Computed values

Pt4Zn5Ga2 (P2/m, No. 10); r2SCAN; volume-normalized absorption cross section of a small nanosphere in water (400–700 nm): 22 μm²/μm³; volume-normalized absorption cross section of a small nanosphere in water (700–1350 nm): 6.1 μm²/μm³
CaCo2CP (Cmcm, No. 63); r2SCAN; volume-normalized absorption cross section of a small nanosphere in water (400–700 nm): 13 μm²/μm³; volume-normalized absorption cross section of a small nanosphere in water (700–1350 nm): 4.7 μm²/μm³
Ag5(SeO4)F2 (Amm2, No. 38); r2SCAN; volume-normalized absorption cross section of a small nanosphere in water (400–700 nm): 6.0 μm²/μm³; volume-normalized absorption cross section of a small nanosphere in water (700–1350 nm): 25 μm²/μm³
TiMnCu4Al2 (P4/mmm, No. 123); r2SCAN; volume-normalized absorption cross section of a small nanosphere in water (400–700 nm): 15 μm²/μm³; volume-normalized absorption cross section of a small nanosphere in water (700–1350 nm): 6.1 μm²/μm³
Hf2PTe (P6_3/mmc, No. 194); r2SCAN; volume-normalized absorption cross section of a small nanosphere in water (400–700 nm): 18 μm²/μm³; volume-normalized absorption cross section of a small nanosphere in water (700–1350 nm): 6.0 μm²/μm³
Ni8AlSi2 (Immm, No. 71); r2SCAN; volume-normalized absorption cross section of a small nanosphere in water (400–700 nm): 23 μm²/μm³; volume-normalized absorption cross section of a small nanosphere in water (700–1350 nm): 3.8 μm²/μm³
MnIr3 (I4/mmm, No. 139); r2SCAN; volume-normalized absorption cross section of a small nanosphere in water (400–700 nm): 7.9 μm²/μm³; volume-normalized absorption cross section of a small nanosphere in water (700–1350 nm): 2.6 μm²/μm³
SrMgGe3 (Cmcm, No. 63); r2SCAN; volume-normalized absorption cross section of a small nanosphere in water (400–700 nm): 11 μm²/μm³; volume-normalized absorption cross section of a small nanosphere in water (700–1350 nm): 11 μm²/μm³
ScAu2Al2 (P4/nmm, No. 129); r2SCAN; volume-normalized absorption cross section of a small nanosphere in water (400–700 nm): 16 μm²/μm³; volume-normalized absorption cross section of a small nanosphere in water (700–1350 nm): 6.9 μm²/μm³
Zr5Si4 (P6_3/mcm, No. 193); r2SCAN; volume-normalized absorption cross section of a small nanosphere in water (400–700 nm): 13 μm²/μm³; volume-normalized absorption cross section of a small nanosphere in water (700–1350 nm): 4.9 μm²/μm³
Zr2CoRu (Fm-3m); r2SCAN; volume-normalized absorption cross section of a small nanosphere in water (400–700 nm): 9.7 μm²/μm³; volume-normalized absorption cross section of a small nanosphere in water (700–1350 nm): 6.2 μm²/μm³
PdAg2Zn6 (P-62m, No. 189); r2SCAN; volume-normalized absorption cross section of a small nanosphere in water (400–700 nm): 16 μm²/μm³; volume-normalized absorption cross section of a small nanosphere in water (700–1350 nm): 2.4 μm²/μm³